First-principles data

gaseous MoCl2(NMe2) (name: dichloro(dimethylamido)molybdenum) was studied in ωB97X-D3(BJ), where its Hirshfeld charge on the Mo atom equals 0.55 e, its Hirshfeld charge on each Cl atom equals -0.28 e, its Hirshfeld charge on the dimethylamido ligand equals -0.01 e, its Hirshfeld spin population on the Mo atom equals 2.71, its Hirshfeld spin population on each Cl atom equals 0.11 and its Hirshfeld spin population on the dimethylamido ligand equals 0.07.
gaseous MoOCl4 (10 Pa in 100 Pa of N2) was studied in r²SCAN-D4//PBE0-D3(BJ) (remark: not checked against measurements), where its log10 of the equilibrium fraction of formula units that are monomers (100 °C) equals 0.0, its log10 of the equilibrium fraction of formula units that are monomers (200 °C) equals 0.0, its log10 of the equilibrium fraction of formula units that are monomers (300 °C) equals 0.0 and its log10 of the equilibrium fraction of formula units that are monomers (400 °C) equals 0.0.
A substitutional germanium impurity at the nitrogen site in NTi2 (#136) (rich limits set by the pure elements or spontaneous vacancies, ignoring other compounds) was studied in r2SCAN (remark: not checked against measurements), where its solution energy (Ti-rich, Ge from bulk Ge) equals 1.63 eV and its solution energy (N-rich, Ge from bulk Ge) equals 6.04 eV.
CH3CH2CH(ads) → CH3CH2C(ads) + H(ads) on the Mo(321) surface was studied in rev-vdW-DF2, where its C-H distance in the transition state (breaking bond) equals 1.38 Å, its magnitude of the transition state's imaginary frequency (rigid slab) equals 518 cm-1, its net Bader charge on the adsorbate in the transition state equals -0.98 e and its zero-point correction to the forward barrier equals -0.11 eV.
an adatom of W on free-standing monolayer WS2 (2H) under 2% biaxial compression was studied in rev-vdW-DF2, where its most stable charge with Fermi level in mid gap equals 0.00 e.
Within rev-vdW-DF2//r²SCAN+rVV10, the reaction HfH4* → Hf vacancy + HfH4(g) at a top Hf atom (originally bonded to 4 O and 3 Cl) on chlorinated monoclinic HfO2(-111), with 9.2 Cl per nm² (1.31 nm² cell) (remark: not checked against measurements; includes the strain of a crowded layer; may include a rearrangement of the surface) is found to have a desorption energy of the etch product of 5.66 eV.
Within r2SCAN, the coherent twin on (111) whose composition plane is an anion layer in NZr (#225) (remark: rough) is found to have an expansion normal to the fault of 0.18 Å.
an O vacancy near the interface of monoclinic HfO2(001) on amorphous SiO2 (6.0 Å into the amorphous SiO2 from interface 1, total charge 0, reaction: Si-Si + H2 → Si-H + H-Si) was studied in RPBE (remark: one path at one site in one model; an end point may not be fully relaxed; the path dips below its start; the reactants have a lower arrangement; not checked against measurements), where its energy of the initial state relative to the neutral site alone and H2 in the gas equals 0.38 eV.